First-principles data

compound & system & functional & remark & length of the shortest F–Ge bond at the defect center in a supercell of 64 lattice sites with single-k-point sampling [Å] \\
\hline
germanium & substitutional As impurity next to interstitial F, trigonal C_3v center with net charge 0, cell parameters taken from experiment & DFT-HSE06 & the cell may be too small & 1.999 \\